Q: What does PET-OMAD-S (machine-learned potential) give for CsPbBrCl<sub>2</sub> perovskite (space group P4/mmm) (remark: doubtful: the cell and its end members may not have kept one structure)?
A: The alloy formation enthalpy from the Pm-3m parent compounds CsPbCl<sub>3</sub> and CsPbBr<sub>3</sub> is 1.843 meV per atom.